First-principles data

Task: estimate the r2SCAN+SOC result for a neutral Ta vacancy (4-fold site) in Ta4SiC2 (Cmcm, No. 63) (42-atom supercell, referenced to the pure elements).
Answer: energy of formation 3.56 eV

Task: estimate the hybrid DFT (HSE06) result for PtRh3Y4 (P4/mmm, No. 123).
Answer: near-Fermi-level density of states (DOS, window half-width ≈ 0.4 eV) 0.403 states/eV per atom